[TASK] chalcopyrite ZnSiAs2: threshold energy for strong absorption (10 per micrometer) = 2.932 eV, reflectivity R(λ = 589 nm) = 28.88 %, optical constant n at 589 nm = 3.324, extinction coefficient at 589 nm = 0.000, optical constant n at 193 nm = 1.947, extinction coefficient at 193 nm = 2.608 [expt.: refractive index = 3.19 (chalcopyrite, at 10600 nm)]
[GGA-PBEsol] Hf3TiZr4O4 [P3m1]: bulk elastic modulus = 181 GPa
[GGA-PBEsol] CaZrNi2Sb2 (calcium zirconium nickel antimonide) [R3m, No. 160], (11-20) slab, slab thickness = 6.5 Å: ionization potential = 3.95 eV
[r²SCAN] Ag3Cu2Al3 intermetallic [P3m1, No. 156], (11-20) slab, slab thickness = 4.3 Å (remark: doubtful): mean density of states in a window of roughly ±0.2 eV centred on EF = 0.366 states/eV per atom
[DFT-LDA] InGaSSe [R3m, No. 160]: calculated largest gap near EF = 0.397 eV, calculated energy of the lowest unoccupied state relative to the highest occupied state = 0.397 eV
[HSE] Ge2STe(11-20) surface [R3m, No. 160], slab thickness = 4.0 Å: EA = 3.76 eV
[rMS-RPBEl] Ca2MgPt4Al3 intermetallic [P-4m2, No. 115], Cd(Mg), 1-in-4 replacement (remark: doubtful: it includes the strain energy of another functional's geometry): energy of substitution = 0.70 eV
[optB88-vdW] Nb5SiAs2(101) surface [I4/mcm, No. 140], slab thickness = 11.4 Å: calculated band gap = 0.00 eV
[HSE] BaPtAl6 intermetallic [P4/mmm, No. 123], V(Al)^0 (5-fold site), 32-atom host supercell: mean density of states in a window of roughly ±0.4 eV centred on EF = 0.276 states/eV per atom
[PET-MAD-S 1.6 (machine-learned potential)] Nb3Mo9Al4 [P-4m2], neutral Mo vacancy (site 3 of 3), 32-atom cell, from the pure elements: E_form = 2.93 eV
[HSE] Pt7Sn3 [C2/m] (remark: doubtful: it includes the strain energy of another functional's geometry): formation energy = -0.51 eV/atom
[optB88-vdW] Hf3ZrS2Se6 [P3m1]: calculated largest gap near EF = 0.352 eV, calculated energy of the lowest unoccupied state relative to the highest occupied state = 0.352 eV